GGA-PBEsol predicts that O2-type lithium cobalt oxide has an energy relative to the R-3m phase of 18.13 meV/atom.
GGA-PBEsol gives hexagonal VSeTe in P-6m2 a density of electronic states g(E) within roughly 0.2 eV on either side of the Fermi level of 0.638 states/eV per atom, a spin polarization near the Fermi level of -31.17 % and a maximum atom-resolved spin moment of 0.985 μ_B.